Computed values

* As4HgMgSn2 (I-4, tetragonal): MGGAC conduction-band effective mass 0.08 m_0
* Ga5In2P7 (I-4m2, tetragonal): PBEsol conduction-band effective mass 0.11 m_0
* CsKO4P2 (C2, monoclinic): r2SCAN+D3(BJ) conduction-band effective mass 1.12 m_0
* BaCaO2 (P6_3/mmc, hexagonal): r2SCAN conduction-band effective mass 0.71 m_0
* Cs2KCoH6 (Fm-3m): r2SCAN+SOC conduction-band effective mass 1.08 m_0
* Br3Cl3LiNa5 (P1, triclinic): r2SCAN conduction-band effective mass 0.45 m_0
* F5InSn (Immm, orthorhombic): r2SCAN+SOC conduction-band effective mass 0.56 m_0
* AlAs4B2Ga (Amm2, orthorhombic): PBEsol (remark: doubtful) conduction-band effective mass 0.27 m_0
* InGa5P6 (P3m1): r2SCAN conduction-band effective mass 0.19 m_0
* Al2STe2 (Imm2, orthorhombic): LDA conduction-band effective mass 0.20 m_0
* F6LiNaZr (P312, trigonal): r2SCAN+rVV10 (remark: doubtful) conduction-band effective mass 5.67 m_0
* AgSe3SrY (Cmcm, orthorhombic): r2SCAN+rVV10 conduction-band effective mass 0.70 m_0